DFT results

DFT (r2SCAN) predicts that a neutral vacant N site (Va_N) (site 2 of 2) in Ti₅CN₄ (I4/mmm) (cell size N_atoms = 50) has an average outward breathing displacement of the defect's nearest neighbours of 0.096 Å and a largest displacement of a host atom of 0.113 Å.
DFT (r2SCAN) predicts that a neutral vacant Zr site (Va_Zr) in ZrPdSi (Pnma) (cell size N_atoms = 24) has an average outward breathing displacement of the defect's nearest neighbours of -0.026 Å and a largest displacement of a host atom of 0.097 Å.